Computed values

With r²SCAN shifted to the HSE06 gap, we obtain for lead germanate [P3, No. 143] an onset of direct absorption at 1 per μm of 3.59 eV, a calculated onset above band gap of 0.06 eV, an onset of direct absorption at 10 per μm of 4.60 eV, a direct absorption at 589 nm of 0.00 per μm and an efficiency of an ideal solar cell 0.5 μm thick by direct absorption of 0.7 %.

With r²SCAN shifted to the HSE06 gap, we obtain for RbK2ZnH5 [I4/mcm, No. 140] an onset of direct absorption at 1 per μm of 4.56 eV, a calculated onset above band gap of 0.06 eV, an onset of direct absorption at 10 per μm of 5.50 eV, a direct absorption at 589 nm of 0.00 per μm and an efficiency of an ideal solar cell 0.5 μm thick by direct absorption of 0.0 %.

Calculations on Sr2YCu2FeO7 [Ima2, No. 46] with r²SCAN+U shifted to the HSE06 gap yield an onset of direct absorption at 1 per μm of 3.18 eV, a calculated onset above band gap of 0.37 eV, an onset of direct absorption at 10 per μm of 3.24 eV, a direct absorption at 589 nm of 0.00 per μm and an efficiency of an ideal solar cell 0.5 μm thick by direct absorption of 2.6 %.

Calculations on AgBiF4 [P4/mmm] with r²SCAN shifted to the HSE06 gap + spin-orbit coupling yield an onset of direct absorption at 1 per μm of 4.32 eV, a calculated onset above band gap of 1.00 eV, an onset of direct absorption at 10 per μm of 4.88 eV, a direct absorption at 589 nm of 0.00 per μm and an efficiency of an ideal solar cell 0.5 μm thick by direct absorption of 0.2 %.

With r²SCAN shifted to the HSE06 gap, we obtain for ZnSn(SO4)2 [R-3, No. 148] an onset of direct absorption at 1 per μm of 6.15 eV, a calculated onset above band gap of 0.56 eV, an onset of direct absorption at 10 per μm of 6.29 eV, a direct absorption at 589 nm of 0.00 per μm and an efficiency of an ideal solar cell 0.5 μm thick by direct absorption of 0.0 %.

With r²SCAN+rVV10 shifted to the HSE06 gap, we obtain for CsCaDyCl6 [P312] (remark: 4f levels left out) an onset of direct absorption at 1 per μm of 7.06 eV, a calculated onset above band gap of 0.06 eV, an onset of direct absorption at 10 per μm of 7.16 eV, a direct absorption at 589 nm of 0.00 per μm and an efficiency of an ideal solar cell 0.5 μm thick by direct absorption of 0.0 %.

With r²SCAN shifted to the HSE06 gap, we obtain for PtCrPaO6 [P-31c] an onset of direct absorption at 1 per μm of 3.44 eV, a calculated onset above band gap of 0.17 eV, an onset of direct absorption at 10 per μm of 3.66 eV, a direct absorption at 589 nm of 0.00 per μm and an efficiency of an ideal solar cell 0.5 μm thick by direct absorption of 1.5 %.

Calculations on LiAuF5 [P-1] with r²SCAN shifted to the HSE06 gap yield an onset of direct absorption at 1 per μm of 3.23 eV, a calculated onset above band gap of 0.14 eV, an onset of direct absorption at 10 per μm of 4.04 eV, a direct absorption at 589 nm of 0.00 per μm and an efficiency of an ideal solar cell 0.5 μm thick by direct absorption of 1.8 %.

Calculations on Fe2(TeO3)Cl2 [P2_1/m, No. 11] with r²SCAN+U+rVV10 shifted to the HSE06 gap yield an onset of direct absorption at 1 per μm of 3.67 eV, a calculated onset above band gap of 0.42 eV, an onset of direct absorption at 10 per μm of 4.52 eV, a direct absorption at 589 nm of 0.00 per μm and an efficiency of an ideal solar cell 0.5 μm thick by direct absorption of 0.9 %.

With r²SCAN shifted to the HSE06 gap, we obtain for Rb3CmSb2O6 [P-3m1] an onset of direct absorption at 1 per μm of 3.93 eV, a calculated onset above band gap of 0.35 eV, an onset of direct absorption at 10 per μm of 4.07 eV, a direct absorption at 589 nm of 0.00 per μm and an efficiency of an ideal solar cell 0.5 μm thick by direct absorption of 0.1 %.

With r²SCAN shifted to the HSE06 gap + spin-orbit coupling, we obtain for AgGaI3Br [P1] an onset of direct absorption at 1 per μm of 3.33 eV, a calculated onset above band gap of 0.07 eV, an onset of direct absorption at 10 per μm of 3.69 eV, a direct absorption at 589 nm of 0.00 per μm and an efficiency of an ideal solar cell 0.5 μm thick by direct absorption of 2.1 %.

Calculations on CsK2NbO4 [I-42m] with r²SCAN shifted to the HSE06 gap yield an onset of direct absorption at 1 per μm of 6.03 eV, a calculated onset above band gap of 0.58 eV, an onset of direct absorption at 10 per μm of 6.65 eV, a direct absorption at 589 nm of 0.00 per μm and an efficiency of an ideal solar cell 0.5 μm thick by direct absorption of 0.0 %.

With r²SCAN+U+rVV10 shifted to the HSE06 gap, we obtain for CrCl3·6H2O [R-3c, No. 167] an onset of direct absorption at 1 per μm of 5.22 eV, a calculated onset above band gap of 0.18 eV, an onset of direct absorption at 10 per μm of 5.90 eV, a direct absorption at 589 nm of 0.00 per μm and an efficiency of an ideal solar cell 0.5 μm thick by direct absorption of 0.0 %.

Calculations on C12H14Cl2N2OS [P-1, No. 2] with r²SCAN+rVV10 shifted to the HSE06 gap yield an onset of direct absorption at 1 per μm of 3.85 eV, a calculated onset above band gap of 0.00 eV, an onset of direct absorption at 10 per μm of 4.05 eV, a direct absorption at 589 nm of 0.00 per μm and an efficiency of an ideal solar cell 0.5 μm thick by direct absorption of 0.1 %.

Calculations on Ac2CdN2Br2 [C2/m, No. 12] with r²SCAN+rVV10 shifted to the HSE06 gap yield an onset of direct absorption at 1 per μm of 3.77 eV, a calculated onset above band gap of 0.29 eV, an onset of direct absorption at 10 per μm of 3.99 eV, a direct absorption at 589 nm of 0.00 per μm and an efficiency of an ideal solar cell 0.5 μm thick by direct absorption of 0.3 %.

Calculations on C11H10N4O3S2 [P-1, No. 2] with r²SCAN+rVV10 shifted to the HSE06 gap yield an onset of direct absorption at 1 per μm of 3.47 eV, a calculated onset above band gap of 0.02 eV, an onset of direct absorption at 10 per μm of 3.59 eV, a direct absorption at 589 nm of 0.00 per μm and an efficiency of an ideal solar cell 0.5 μm thick by direct absorption of 1.3 %.